Relaxed structures from a DFT study of these cases:
- an O vacancy with added N near the interface of amorphous Al2O3 on bixbyite In2O3(001)
- an O vacancy near the interface of amorphous Al2O3 on bixbyite In2O3(001)

They can include metastable forms and reference structures, such as a clean host or a free molecule. Learned potentials proposed many of the starting structures, and made any amorphous part.

A periodic cell (Al44In48NO137, charge +5), relaxed in HSE06:
230
Lattice="10.1571 0 0 0 10.1571 0 0 0 26.5713" pbc="T T T"
O 6.471 4.105 0.079
O 8.803 6.31 0.072
O 3.791 9.552 0.282
In 2.669 7.887 1.046
In 7.788 2.656 1.129
In 0.016 4.847 1.142
In 0.125 9.825 1.098
In 5.236 0.558 1.227
In 2.646 2.707 1.19
In 7.59 7.739 1.217
In 5.346 5.442 1.36
O 1.205 6.391 2.041
O 9.253 1.222 2.062
O 4.099 4.028 2.141
O 6.256 9.086 2.124
O 3.977 6.802 2.35
O 1.651 9.192 2.405
O 3.594 1.317 2.504
O 8.66 4.078 2.494
O 9.04 8.652 2.494
O 6.427 1.727 2.588
O 1.294 3.624 2.582
O 6.774 6.333 2.567
In 7.751 0.11 3.337
In 2.603 5.22 3.306
In 0.431 7.708 3.643
In 9.922 2.649 3.679
In 4.841 2.66 3.74
In 5.472 7.759 3.703
In 2.61 0.143 4.005
In 7.736 5.184 4.093
O 8.688 1.249 4.838
O 1.288 1.685 4.795
O 6.369 3.649 4.808
O 1.659 6.327 4.84
O 9.054 6.767 4.795
O 3.934 8.706 4.754
O 3.595 4.106 4.857
O 6.727 9.167 4.852
O 4.036 1.311 5.242
O 6.256 6.407 5.238
O 1.19 9.078 5.177
O 9.147 3.991 5.255
In 0.085 0.451 6.188
In 2.62 2.671 6.196
In 7.706 2.657 6.21
In 5.149 4.87 6.217
In 0.09 5.546 6.212
In 2.598 7.746 6.199
In 7.69 7.741 6.194
In 5.152 9.935 6.198
O 6.27 1.321 7.143
O 1.208 4.009 7.184
O 4.024 6.403 7.191
O 9.116 9.075 7.152
O 1.648 1.237 7.535
O 6.716 4.087 7.546
O 3.576 9.159 7.531
O 9.043 1.672 7.606
O 3.95 3.631 7.631
O 8.65 6.319 7.55
O 1.262 6.771 7.622
O 6.335 8.697 7.614
In 7.684 0.11 8.34
In 2.615 5.201 8.386
In 0.427 2.652 8.695
In 5.494 2.669 8.712
In 4.792 7.745 8.725
In 9.851 7.726 8.72
In 2.599 0.114 9.055
In 7.673 5.217 9.068
O 9.054 3.647 9.79
O 6.716 1.231 9.864
O 3.962 1.69 9.889
O 6.318 6.789 9.911
O 1.232 8.685 9.855
O 8.606 9.135 9.909
O 1.65 4.095 9.964
O 3.564 6.306 9.965
O 1.2 1.304 10.292
O 6.277 4.032 10.306
O 3.979 9.082 10.301
O 9.08 6.407 10.351
In 7.73 2.647 11.138
In 5.174 0.442 11.192
In 2.609 2.639 11.243
In 0.075 4.849 11.203
In 2.572 7.708 11.218
In 10.155 9.933 11.17
In 5.175 5.586 11.288
In 7.622 7.756 11.296
O 9.103 1.296 12.165
O 4.038 4.064 12.22
O 6.188 9.085 12.254
O 1.094 6.338 12.419
O 6.379 1.764 12.531
O 8.718 4.075 12.534
O 1.515 9.064 12.581
O 3.605 1.264 12.73
O 1.323 3.528 12.735
O 3.884 6.84 12.729
O 8.97 8.739 12.671
O 6.681 6.312 12.83
In 7.582 0.108 13.403
In 2.598 5.178 13.399
In 4.946 2.744 13.616
In 9.859 2.624 13.7
In 0.248 7.724 13.775
In 2.646 10.026 13.918
In 5.361 7.642 14.006
In 8.058 5.259 14.077
O 8.459 1.498 14.771
O 3.483 3.662 14.865
O 6.725 8.941 14.941
O 1.31 1.277 15.016
O 8.814 6.977 14.998
O 6.711 3.858 15.053
O 4.081 9.18 15.061
O 5.664 1.477 15.215
O 9.553 4.132 15.24
O 2.251 6.105 15.296
O 1.309 8.647 15.464
O 5.06 6.033 15.622
Al 7.185 2.223 15.653
Al 2.447 2.517 15.724
Al 7.999 8.287 15.923
Al 4.862 0.211 16.059
Al 0.465 10.131 16.074
Al 3.454 5.122 16.253
O 9.074 9.54 16.299
Al 6.068 4.838 16.372
Al 1.751 7.206 16.634
O 3.406 1.323 16.743
O 1.814 3.808 16.693
Al 0.206 4.526 16.716
O 4.734 4.023 17.206
O 0.35 6.182 17.347
O 7.242 2.206 17.444
O 7.543 5.012 17.406
O 7.253 7.806 17.484
O 5.67 10.021 17.566
O 0.838 0.733 17.674
O 3.142 6.187 17.706
O 1.477 8.224 18.135
Al 2.433 1.187 18.21
O 9.74 3.665 18.288
Al 7.962 3.517 18.42
Al 7.701 6.432 18.458
Al 5.912 8.49 18.535
Al 6.607 0.975 18.636
Al 4.214 3.269 18.658
O 9.25 9.772 18.832
O 2.501 2.779 18.95
O 4.218 8.137 19.019
N 0.153 10.009 19.014
Al 0.635 6.754 19.06
Al 4.16 6.346 19.19
O 6.094 6.538 19.254
Al 0.971 3.642 19.428
Al 2.595 8.659 19.439
O 2.987 0.221 19.537
O 5.185 1.929 19.514
O 6.91 4.073 19.725
O 8.988 6.785 19.681
O 6.704 9.614 19.711
O 4.217 4.576 19.806
O 7.869 1.758 19.856
O 1.24 5.285 19.904
O 1.645 7.583 20.475
Al 5.993 5.381 20.726
Al 4.209 0.831 20.772
O 0.441 2.712 20.887
Al 6.561 2.706 20.877
O 4.446 6.478 21.132
Al 9.027 2.031 21.238
Al 7.382 9.879 21.319
Al 3.813 3.936 21.474
Al 8.593 6.713 21.503
O 3.313 2.191 21.607
Al 1.592 6.129 21.623
O 5.972 0.976 21.755
O 5.514 3.89 21.837
O 3.79 9.459 21.788
O 8.968 0.386 21.893
O 7.296 5.646 21.863
O 7.609 8.242 21.956
O 7.88 2.984 22.091
O 2.307 4.459 22.131
O 10.043 5.951 22.231
Al 1.587 2.705 22.337
Al 4.005 7.696 22.322
O 1.347 0.916 22.769
O 2.456 7.142 22.923
Al 2.892 0.123 23.095
Al 7.032 4.201 23.207
Al 10.049 0.027 23.358
Al 5.774 1.149 23.594
Al 6.863 8.14 23.602
O 5.152 7.678 23.664
O 0.703 3.298 23.832
Al 10.047 4.947 23.757
O 0.064 8.536 23.917
O 4.094 0.991 24.027
O 6.88 9.931 24.03
O 6.183 2.732 24.152
O 8.448 4.624 24.288
O 6.128 5.332 24.253
O 7.979 7.247 24.537
O 2.515 9.393 24.506
Al 1.733 7.804 24.557
O 9.388 1.026 24.689
O 0.908 6.017 24.736
Al 4.856 6.354 24.979
O 4.011 4.638 25.207
Al 7.918 0.316 25.432
Al 0.311 2.376 25.412
Al 5.241 3.344 25.545
Al 2.386 5.26 25.466
Al 7.458 5.669 25.459
Al 9.457 7.732 25.473
O 3.152 6.897 25.613
Al 3.189 0.546 25.669
O 1.582 1.331 26.215
O 0.891 8.195 26.306
O 8.583 9.112 26.334
O 4.217 2.061 26.359
O 6.01 6.717 26.354
O 6.872 1.162 26.479
O 9.418 3.201 26.51
O 1.685 4.135 26.528

A periodic cell (Al44In48NO137, charge +5), relaxed in HSE06:
230
Lattice="10.1571 0 0 0 10.1571 0 0 0 26.5713" pbc="T T T"
O 6.48 4.112 0.089
O 8.81 6.325 0.068
O 3.793 9.556 0.287
In 2.665 7.894 1.041
In 7.789 2.665 1.145
In 0.124 9.833 1.108
In 5.235 0.565 1.237
In 2.649 2.72 1.196
In 0.016 4.857 1.152
In 7.589 7.745 1.224
In 5.347 5.446 1.359
O 1.206 6.4 2.042
O 9.252 1.229 2.069
O 4.102 4.035 2.15
O 6.255 9.091 2.128
O 3.975 6.807 2.338
O 1.651 9.196 2.404
O 3.592 1.323 2.51
O 8.661 4.087 2.504
O 9.04 8.655 2.5
O 6.427 1.731 2.6
O 1.294 3.631 2.585
O 6.773 6.336 2.57
In 7.749 0.113 3.346
In 2.606 5.224 3.311
In 0.429 7.709 3.649
In 4.839 2.661 3.749
In 9.924 2.653 3.688
In 5.471 7.76 3.705
In 2.61 0.144 4.009
In 7.732 5.185 4.102
O 8.687 1.25 4.843
O 1.288 1.685 4.797
O 6.367 3.648 4.818
O 1.657 6.325 4.84
O 9.053 6.765 4.799
O 3.931 8.702 4.752
O 3.592 4.106 4.864
O 6.725 9.165 4.855
O 4.036 1.309 5.246
O 6.251 6.405 5.241
O 1.19 9.076 5.178
O 9.145 3.989 5.263
In 0.084 0.448 6.191
In 2.619 2.667 6.203
In 7.703 2.654 6.219
In 5.148 4.866 6.227
In 0.089 5.541 6.218
In 2.596 7.74 6.202
In 7.688 7.737 6.199
In 5.15 9.932 6.202
O 9.113 9.07 7.148
O 6.266 1.318 7.151
O 1.206 4.003 7.194
O 4.02 6.395 7.196
O 1.647 1.231 7.533
O 3.577 9.153 7.525
O 9.04 1.667 7.61
O 3.948 3.625 7.641
O 6.712 4.08 7.557
O 8.645 6.311 7.553
O 1.262 6.758 7.621
O 6.333 8.691 7.616
In 7.68 0.106 8.342
In 2.612 5.191 8.4
In 0.424 2.644 8.7
In 5.489 2.663 8.728
In 4.792 7.736 8.724
In 9.849 7.718 8.718
In 2.598 0.104 9.05
In 7.67 5.208 9.078
O 9.047 3.633 9.801
O 1.236 8.677 9.828
O 6.711 1.222 9.876
O 3.955 1.68 9.899
O 6.311 6.776 9.911
O 8.601 9.128 9.899
O 1.647 4.08 9.983
O 3.566 6.292 9.973
O 1.192 1.298 10.28
O 6.275 4.024 10.323
O 3.988 9.071 10.289
O 9.078 6.396 10.355
In 5.164 0.429 11.204
In 7.725 2.636 11.157
In 0.067 4.83 11.207
In 2.58 7.704 11.213
In 10.154 9.931 11.153
In 2.595 2.611 11.261
In 5.174 5.579 11.309
In 7.607 7.751 11.284
O 9.107 1.289 12.179
O 4.031 4.048 12.235
O 6.177 9.075 12.271
O 1.111 6.302 12.399
O 6.37 1.749 12.544
O 1.517 9.072 12.515
O 8.728 4.059 12.558
O 8.953 8.732 12.631
O 3.589 1.226 12.735
O 3.893 6.841 12.747
O 1.329 3.476 12.785
O 6.689 6.31 12.833
In 7.596 0.103 13.406
In 2.607 5.155 13.409
In 4.917 2.704 13.623
In 9.85 2.608 13.746
In 0.214 7.697 13.696
In 2.611 9.981 13.932
In 5.393 7.669 14.013
In 8.066 5.259 14.086
O 8.436 1.498 14.78
O 3.486 3.617 14.9
O 6.808 8.94 14.946
O 8.832 6.958 15.005
O 6.733 3.865 15.064
O 4.103 9.205 15.091
O 1.414 1.133 15.235
O 1.349 8.502 15.247
O 5.64 1.5 15.254
O 9.614 4.168 15.267
O 2.274 6.022 15.313
O 5.062 6.035 15.623
Al 7.176 2.226 15.666
Al 2.458 2.494 15.795
Al 8.084 8.303 15.946
Al 4.826 0.253 16.114
Al 3.479 5.094 16.278
Al 0.733 9.821 16.348
Al 6.08 4.851 16.364
O 9.242 9.463 16.381
Al 1.914 7.265 16.551
Al 0.288 4.623 16.712
O 1.858 3.821 16.765
O 3.446 1.381 16.884
O 4.755 4.051 17.232
O 7.55 5.03 17.397
O 0.475 6.327 17.382
O 7.277 2.231 17.454
O 7.268 7.808 17.482
O 1.883 8.824 17.565
O 5.713 10.059 17.57
O 3.165 6.262 17.706
O 0.717 0.908 17.888
Al 2.434 1.224 18.303
O 9.765 3.788 18.313
Al 7.985 3.555 18.416
Al 7.649 6.428 18.462
Al 5.961 8.535 18.515
Al 6.653 0.999 18.646
Al 4.24 3.271 18.672
O 2.523 2.811 19.028
O 4.283 8.182 19.003
O 9.707 9.617 19.043
N 10.125 0.528 19.078
Al 0.5 6.593 19.128
Al 4.176 6.392 19.204
Al 2.635 8.721 19.151
O 6.083 6.54 19.272
O 5.203 1.937 19.532
Al 0.978 3.624 19.464
O 2.981 0.238 19.601
O 6.921 4.092 19.725
O 8.931 6.695 19.7
O 6.786 9.626 19.688
O 4.233 4.596 19.814
O 7.876 1.785 19.867
O 1.254 5.253 19.977
O 1.599 7.64 20.086
Al 5.983 5.377 20.727
Al 4.23 0.842 20.802
Al 6.581 2.719 20.882
O 0.452 2.766 20.946
O 4.414 6.508 21.121
Al 9.05 2.033 21.233
Al 7.424 9.89 21.305
Al 3.821 3.937 21.478
Al 8.562 6.717 21.533
O 3.324 2.203 21.64
Al 1.611 6.12 21.611
O 6 0.983 21.758
O 5.52 3.893 21.841
O 3.846 9.504 21.832
O 8.977 0.405 21.924
O 7.269 5.654 21.885
O 7.609 8.254 21.96
O 7.902 3 22.091
O 2.34 4.488 22.177
O 10.051 5.984 22.212
Al 4.011 7.746 22.3
Al 1.603 2.722 22.374
O 1.355 0.938 22.795
O 2.397 7.255 22.793
Al 2.905 0.15 23.108
Al 7.041 4.201 23.213
Al 10.055 0.052 23.378
Al 5.782 1.154 23.596
Al 6.855 8.158 23.607
Al 10.059 4.961 23.746
O 5.148 7.67 23.651
O 0.715 3.319 23.855
O 0.057 8.557 23.926
O 4.103 1.013 24.05
O 6.877 9.937 24.052
O 6.199 2.735 24.16
O 8.463 4.645 24.283
O 6.135 5.326 24.265
O 7.976 7.261 24.534
Al 1.724 7.825 24.538
O 2.521 9.405 24.508
O 9.391 1.044 24.711
O 0.943 6.032 24.689
Al 4.865 6.356 24.977
O 4.022 4.641 25.229
Al 7.917 0.333 25.445
Al 0.316 2.396 25.431
Al 2.394 5.266 25.458
Al 7.466 5.681 25.46
Al 9.449 7.755 25.478
Al 5.255 3.345 25.555
O 3.155 6.909 25.559
Al 3.194 0.557 25.679
O 1.589 1.346 26.225
O 0.894 8.197 26.301
O 8.583 9.126 26.345
O 4.223 2.07 26.376
O 6.014 6.726 26.354
O 6.872 1.176 26.493
O 9.415 3.218 26.523
O 1.683 4.154 26.528

A periodic cell (Al44In48NO137, charge +4, net moment 1 μB), relaxed in HSE06:
230
Lattice="10.1571 0 0 0 10.1571 0 0 0 26.5713" pbc="T T T"
O 6.477 4.109 0.077
O 8.807 6.319 0.057
O 3.796 9.574 0.28
In 2.675 7.903 1.032
In 7.801 2.672 1.123
In 0.026 4.867 1.14
In 0.122 9.822 1.096
In 5.243 0.578 1.221
In 2.659 2.726 1.18
In 7.588 7.746 1.201
In 5.347 5.45 1.339
O 9.262 1.227 2.059
O 4.11 4.041 2.149
O 1.203 6.406 2.053
O 6.256 9.094 2.118
O 3.98 6.812 2.334
O 1.655 9.201 2.403
O 3.599 1.33 2.502
O 8.668 4.089 2.492
O 9.037 8.654 2.495
O 6.435 1.738 2.595
O 1.303 3.629 2.586
O 6.774 6.338 2.556
In 7.752 0.116 3.332
In 2.607 5.228 3.303
In 0.433 7.715 3.643
In 4.844 2.667 3.739
In 9.929 2.654 3.675
In 5.476 7.764 3.693
In 2.614 0.149 3.999
In 7.737 5.189 4.088
O 3.936 8.707 4.748
O 8.692 1.252 4.834
O 1.291 1.686 4.794
O 6.372 3.653 4.809
O 1.663 6.329 4.84
O 9.055 6.768 4.793
O 6.73 9.169 4.848
O 3.597 4.11 4.858
O 4.04 1.313 5.24
O 6.256 6.41 5.231
O 1.194 9.08 5.175
O 9.148 3.993 5.251
In 0.087 0.452 6.188
In 2.623 2.671 6.197
In 7.709 2.658 6.21
In 5.153 4.872 6.219
In 0.091 5.546 6.211
In 2.601 7.746 6.198
In 7.69 7.741 6.194
In 5.154 9.934 6.197
O 6.274 1.32 7.139
O 9.117 9.074 7.147
O 1.208 4.007 7.179
O 4.026 6.403 7.19
O 1.65 1.235 7.531
O 6.719 4.085 7.544
O 8.648 6.315 7.547
O 3.578 9.158 7.524
O 9.045 1.67 7.603
O 3.954 3.631 7.628
O 1.262 6.768 7.618
O 6.334 8.695 7.612
In 7.686 0.107 8.345
In 2.616 5.198 8.389
In 0.428 2.649 8.7
In 5.496 2.666 8.716
In 4.793 7.742 8.732
In 9.848 7.719 8.723
In 2.596 0.107 9.055
In 7.675 5.21 9.075
O 9.05 3.637 9.793
O 1.232 8.677 9.846
O 6.714 1.23 9.861
O 3.958 1.685 9.877
O 6.319 6.779 9.906
O 8.607 9.124 9.902
O 1.649 4.086 9.953
O 3.564 6.301 9.964
O 1.197 1.294 10.286
O 6.275 4.026 10.305
O 9.082 6.394 10.348
O 3.975 9.076 10.292
In 5.164 0.439 11.198
In 2.608 2.628 11.245
In 7.725 2.64 11.155
In 0.075 4.835 11.216
In 2.568 7.702 11.224
In 10.155 9.921 11.175
In 5.177 5.578 11.299
In 7.621 7.743 11.304
O 9.101 1.285 12.161
O 4.035 4.053 12.224
O 6.191 9.08 12.226
O 1.092 6.338 12.416
O 6.362 1.757 12.531
O 8.716 4.057 12.541
O 1.518 9.056 12.57
O 3.595 1.241 12.708
O 1.304 3.533 12.703
O 3.883 6.831 12.723
O 8.975 8.726 12.661
O 6.681 6.297 12.822
In 7.576 0.093 13.404
In 2.59 5.164 13.401
In 4.918 2.718 13.634
In 9.875 2.593 13.716
In 0.249 7.726 13.793
In 2.606 10.033 13.939
In 5.34 7.631 14.018
In 8.059 5.24 14.085
O 8.435 1.494 14.756
O 3.43 3.619 14.861
O 6.744 8.895 14.889
O 1.293 1.287 14.958
O 8.814 6.958 14.995
O 6.709 3.843 15.058
O 4.074 9.21 15.066
O 5.656 1.472 15.226
O 9.563 4.116 15.244
O 2.231 6.106 15.278
O 1.294 8.665 15.459
O 5.02 6.011 15.576
Al 7.18 2.203 15.67
Al 2.387 2.487 15.773
Al 7.993 8.275 15.919
Al 4.786 0.266 16.094
Al 0.442 10.133 16.185
Al 6.03 4.839 16.345
Al 3.402 5.079 16.253
O 9.04 9.531 16.316
Al 1.753 7.214 16.624
O 1.83 3.848 16.705
Al 0.213 4.544 16.714
O 3.416 1.362 16.789
O 4.726 4.003 17.188
O 0.336 6.2 17.323
O 7.513 5.035 17.368
O 7.19 7.787 17.45
O 7.272 2.189 17.471
O 5.663 10.021 17.537
O 0.844 0.91 17.577
O 3.144 6.162 17.686
O 1.493 8.22 18.094
Al 2.354 1.194 18.238
Al 7.966 3.576 18.343
O 9.732 3.706 18.284
Al 7.674 6.446 18.441
Al 5.855 8.482 18.496
Al 6.614 0.932 18.638
Al 4.208 3.228 18.634
O 2.496 2.796 18.979
Al 0.613 6.798 19.032
O 4.183 8.113 19.004
Al 4.138 6.325 19.18
O 6.072 6.491 19.237
O 9.425 9.441 19.326
Al 0.967 3.662 19.427
Al 2.558 8.684 19.405
O 3.022 0.225 19.521
O 5.198 1.917 19.507
N 0.103 0.008 19.606
O 6.967 4.003 19.718
O 8.962 6.732 19.658
O 6.604 9.559 19.698
O 4.257 4.547 19.784
O 1.252 5.318 19.875
O 7.815 1.547 19.986
O 1.615 7.616 20.464
Al 5.995 5.337 20.689
Al 4.228 0.817 20.757
Al 6.57 2.656 20.883
O 0.436 2.771 20.912
O 4.415 6.45 21.115
Al 9.058 2.003 21.242
Al 7.446 9.94 21.202
Al 3.822 3.924 21.449
Al 8.583 6.719 21.47
O 3.321 2.18 21.614
Al 1.596 6.146 21.586
O 5.958 0.968 21.764
O 5.527 3.872 21.823
O 7.281 5.655 21.845
O 3.791 9.461 21.792
O 7.645 8.283 21.909
O 8.972 0.405 21.997
O 7.901 2.984 22.077
O 2.32 4.468 22.11
O 10.044 5.967 22.213
Al 1.597 2.724 22.334
Al 4.009 7.697 22.29
O 1.354 0.944 22.794
O 2.46 7.15 22.91
Al 2.906 0.148 23.085
Al 7.048 4.198 23.179
Al 10.066 0.042 23.39
Al 6.888 8.171 23.548
Al 5.786 1.143 23.582
O 5.178 7.669 23.623
Al 10.059 4.966 23.734
O 0.725 3.324 23.846
O 0.08 8.546 23.932
O 4.107 1.002 24.036
O 6.207 2.724 24.148
O 6.873 9.931 24.065
O 8.462 4.634 24.27
O 6.136 5.31 24.251
O 7.981 7.261 24.511
Al 1.747 7.821 24.535
O 2.519 9.414 24.5
O 9.405 1.027 24.736
O 0.907 6.038 24.731
Al 4.871 6.365 24.946
O 4.013 4.65 25.183
Al 7.919 0.314 25.44
Al 0.317 2.388 25.407
Al 2.394 5.283 25.448
Al 7.471 5.685 25.43
Al 5.256 3.366 25.517
Al 9.467 7.732 25.459
O 3.166 6.917 25.592
Al 3.203 0.567 25.657
O 1.61 1.372 26.208
O 6.016 6.723 26.335
O 0.9 8.207 26.315
O 8.588 9.104 26.335
O 4.24 2.084 26.359
O 6.898 1.163 26.505
O 9.443 3.223 26.516
O 1.719 4.198 26.563
